formula, case, method, remark, stable charge state across the GaN band gap [e]
"gallium dangling bond back-bonded to three N atoms with an F atom added, near the interface of Si₃N₄ on the polar faces of GaN", "0.6 Å deep in GaN, interface 1, Ga-face (0001) GaN/Si₃N₄", DFT-HSE06, one site in one model; shallow levels aren't counted; a lower structure may be missing, 0.00
"Ga dangling bond with N_3 back-bonding and an added H, near the SiO₂-on-GaN(11̄00) interface", "in the GaN, 0.7 Å away from interface 2", HISS, one site in one model; shallow levels aren't counted; a lower structure may be missing; a form with H as a separate proton is probably lower, 0.00